theta-Al2O3, V_Al-N_O, charge -2, spin 1, on the Al site with 4 O at a mean 1.77 Å and the O site with 3 Al at a mean 1.83 Å, about Cs symmetry, nucleus: O with 3 Al at 1.76 to 1.85 Å, 2.7 Å from the atom with the most spin, mean of 2 alike by DFT-HSE06 -> net p spin on the atom (in its PAW sphere) 0.017 electrons
AlN, Mg_Al-Mg_Al, charge -1, spin 1/2, about Cs symmetry, nucleus: N with 3 Al at 1.84 to 1.87 Å and 1 Mg at 2.01 Å, 3.23 Å from the atom with the most spin, mean of 2 alike by DFT-HSE06 -> net p spin on the atom (in its PAW sphere) 0.028 electrons
ordered Hf0.5Zr0.5O2 [Pc], Co_Hf, polar orthorhombic phase, Hf and Zr in alternate (001) planes, charge 0, spin 5/2, about C1 symmetry, nucleus: O with 1 Hf at 2.02 Å, 1 Co at 2.09 Å and 1 Zr at 2.12 Å, 2.09 Å from the atom with the most spin by DFT-HSE06 (remark: a lower, rearranged state exists) -> net p spin on the atom (in its PAW sphere) 0.116 electrons
wurtzite GaN [P63mc], Ca on Ga's site next to In on Ga's site, charge +1, spin 1, about Cs symmetry, nucleus: N with 3 Ga at 1.96 to 1.99 Å and 1 Ca at 2.26 Å, with the most spin, mean of 2 alike by DFT-HSE06 -> net p spin on the atom (in its PAW sphere) 0.494 electrons
beta-Si3N4, Ge_Si-C_Si, charge -1, spin 1/2, about C1 symmetry, nucleus: N with 2 Si at 1.63 Å, 2.45 Å from the atom with the most spin by DFT-HSE06 -> net p spin on the atom (in its PAW sphere) 0.016 electrons
zircon (ZrSiO4), V_O-F_O, charge -2, spin 1/2, about Cs symmetry, nucleus: O with 1 Si at 1.73 Å and 2 Zr at 2.10 to 2.23 Å, 3.89 Å from the atom with the most spin, mean of 2 alike by DFT-HSE06 -> net p spin on the atom (in its PAW sphere) 0.003 electrons
tetragonal SrTiO3 [I4/mcm], Ag on Ti's site, charge -2, spin 1/2, about Ci symmetry, nucleus: O with 1 Ti at 1.76 Å, 1 Ag at 2.24 Å and 3 Sr at 2.50 to 3.01 Å, 2.24 Å from the atom with the most spin, mean of 2 alike by DFT-HSE06 (remark: some of the distortion may be the host's own) -> net p spin on the atom (in its PAW sphere) 0.009 electrons
monoclinic ZrO2 [P21/c], Pd on Zr's site, charge +1, spin 1/2, about C1 symmetry, nucleus: O with 1 Pd at 2.00 Å and 2 Zr at 2.36 to 2.39 Å, with the most spin by DFT-HSE06 (remark: a lower, rearranged state exists) -> net p spin on the atom (in its PAW sphere) 0.706 electrons
beta-Ga2O3 [C2/m], V_O-C_O, charge -1, spin 1/2, on the O site with 3 Ga at a mean 1.91 Å and the O site with 4 Ga at a mean 2.01 Å, about Cs symmetry, nucleus: O with 3 Ga at 1.84 to 1.94 Å, 3.27 Å from the atom with the most spin, mean of 2 alike by DFT-HSE06 (remark: this charge is never the stable one) -> net p spin on the atom (in its PAW sphere) 0.009 electrons
h-BN [P6_3/mmc], V_N-Mg_B, at the measured lattice, charge +1, spin 1/2, about Cs symmetry, nucleus: N with 3 B at 1.44 Å, 2.44 Å from the atom with the most spin, mean of 2 alike by DFT-HSE06 -> net p spin on the atom (in its PAW sphere) 0.020 electrons
polar orthorhombic HfO2 [Pca2_1], La_Hf-La_Hf, charge -1, spin 1/2, about C1 symmetry, nucleus: O with 2 Hf at 1.99 to 2.13 Å, 1 O at 2.25 Å and 1 La at 2.58 Å, 2.25 Å from the atom with the most spin by DFT-HSE06 (remark: this charge is never the stable one; the defect's images may have set the spin's place; the electron may be partly the host's own) -> net p spin on the atom (in its PAW sphere) 0.362 electrons
InGaZnO4 [P2/m], Os on Ga's site, Ga and Zn ordered in rows, charge 0, spin 3/2, about Cs symmetry, nucleus: O with 2 Ga at 1.87 to 2.14 Å and 2 Zn at 1.98 Å, 3.63 Å from the atom with the most spin by DFT-HSE06 -> net p spin on the atom (in its PAW sphere) 0.010 electrons